Computed values

Ba7LaMnNb15O48 [P1] was studied in r2SCAN, where its mass per unit volume equals 5.51 g/cm^3 and its signed distance to the hull of all other phases (positive above) equals 18 meV/atom.